Computed values

crystal, system, theory, remark, result
sapphire (Al2O3), "Be_i migration, path: the lowest for long-range travel, charge +2", DFT-HSE06, not checked against measurements, "diffusion energy barrier 1.69 eV; volume of migration, defined as +∂Em/∂p 4.2 Å^3; ∂Em/∂ε_biax in the (001) plane, tensile strain positive -277 meV/%; minimum strain derivative of the migration barrier over orientations, uniaxial stress along [100] (tensile strain positive) -123 meV/%; upper limit over orientations of the slope of hopping barrier versus tensile strain, uniaxial loading along [100] -45 meV/%"
non-crystalline InGaZnO4 formed by cooling at 3 kelvin per picosecond, "O atom (bonded to 2 Ga and 1 Zn; 2.49 Å from the defect) at interstitial H (charge -1; as a hydroxyl; nearest metals Ga at 2.4 Å, Zn at 2.5 Å, Zn at 2.9 Å, Zn at 2.9 Å and Ga at 3.1 Å)", HSE06 on r²SCAN geometries, "such values missed their lab check; a learned potential made the glass; metals trap two of the electrons, and in HSE06 such forms are almost never as stable as charge +1", ¹⁷O quadrupolar coupling constant C_Q 4.61 MHz
"bond-breaking step MoOBr3* → MoOBr2* + Br* on carbon-precovered molybdenum (110), 8.9 C nm⁻²", 1.12 nm² surface supercell, r²SCAN+rVV10//rev-vdW-DF2, "this method puts whole depositions too far uphill; the surface itself rearranges; an adsorbed state may be short-lived; the layer rearranges into a higher form than its reference, and a lower one may exist; the layer rearranges into a lower form than its reference; the layer has a lower arrangement that the search missed; may include a further rebuilding of the surface", ΔE of reaction with adsorbates at infinite separation -1.14 eV
"t-HfO2 (100) slab in vacuum (P42/nmc, 8 cation layers)", "planes indexed using lattice constants 3.6, 3.6, 5.2 Å, after adsorption of 3 H2O on each face of the 37 Å² cell", PBEsol on r²SCAN+rVV10 geometries, not checked against measurements, energy of the parent bulk crystal relative to the bulk monoclinic (P21/c) phase 134.8 meV per cation